Crystal & Space group & System & Functional & Remark & Formation enthalpy [eV per atom] \\
\hline
HfNbP$_2$ & P-3m1, no. 164 & ordered, space group P-3m1, 25% unlike pairs & r2SCAN & doubtful: it includes the strain energy of another functional's geometry & -1.15 \\
PbGe$_{11}$ & P3m1, no. 156 & - & PBE & - & 0.09 \\
CrVCN & P4/mmm & - & LAK & doubtful: it includes the strain energy of another functional's geometry & -0.43 \\
NbBiTe₅ & Pm & - & PBE & - & 0.04 \\